Simulation summary

- amorphous oxide with a metal composition of In:Ga:Zn = 1:3:2, O atom (of a hydroxyl; neighbours Ga at 1.95 Å (which has 5 O), Ga at 1.99 Å (5 O); H at 0.974 Å; 0.97 Å from the defect) at interstitial H (charge +1; as a hydroxyl; nearest metals Ga at 2.5 Å, Ga at 2.5 Å, Ga at 3.3 Å, Zn at 3.4 Å and Ga at 3.5 Å): r2SCAN with a full core hole (remark: such values missed their lab check; a learned potential made the glass) shift of the onset of the O K-edge absorption (relative to the same atom without the defect) 1.91 eV, shift of the centroid of the O K-edge absorption (relative to the same atom without the defect) 0.38 eV
- platinum dialuminide (space group Fm$\bar{3}$m, No. 225), calcium-for-aluminum substitution (Ca$_{\mathrm{Al}}$), chemical potentials bounded by the elemental phases or spontaneous vacancy formation, competing compounds not considered: PBEsol on r2SCAN geometries (remark: not checked against measurements) solution energy (Pt-rich, Ca from bulk Ca) -0.19 eV, solution energy (Al-rich, Ca from bulk Ca) 1.11 eV
- migration of Ru atoms along the symmetric Σ7 [$\bar{1}$11] tilt grain boundary on the (321) plane in fcc Rh: r2SCAN (remark: this method missed its lab check) energy of the substitutional Ru above the most stable state of Ru there 0.00 eV, energy of the pair of substitutional Ru and a vacancy on Rh sites above the most stable state of Ru there 1.01 eV, energy of the Ru interstitial or interstitialcy above the most stable state of Ru there 1.66 eV
- amorphous In-Ga-Zn oxide (In:Ga:Zn = 2:1:3), O atom (neighbours Ga at 1.95 Å (which has 5 O), Zn at 2.11 Å (3 O), In at 2.34 Å (5 O), In at 2.36 Å (6 O), In at 2.46 Å (5 O); 2.1 Å from the defect) at an O vacancy (charge 0; the missing O was bonded to 2 In and 1 Zn; nearest metals Zn at 1.3 Å, In at 2.1 Å, In at 2.2 Å, Ga at 2.9 Å and Ga at 3.0 Å): HSE06 on r2SCAN geometries (remark: such values missed their lab check; a learned potential made the glass; the sign means little, as η is near 1) quadrupole coupling C_Q of ¹⁷O -2.31 MHz, field-gradient asymmetry η 0.84